DFT results

Compound  Symmetry  Functional  Plasma frequency [eV]  Root-mean-square Fermi velocity [×10⁵ m/s]  Resistivity–mean free path product (ρλ) [×10⁻¹⁶ Ω m²]  Lowest free-carrier plasma energy [eV]  Maximum Drude plasma frequency [eV]  ρ0λ along the best axis [×10⁻¹⁶ Ω m²]
YMg11In  C2/m  DFT (r2SCAN)  4.32  7.04  19.9  3.78  5.20  14.4
TaVMo2  Pmma  DFT (r2SCAN)  7.05  6.71  7.32  6.11  7.75  6.21
SrPd2SnSb  P4/nmm  DFT (r2SCAN)  5.00  6.80  13.9  4.39  5.29  12.5
ScCo3As2  C2/m  DFT (r2SCAN)  2.04  1.96  25.2  1.24  2.51  17.2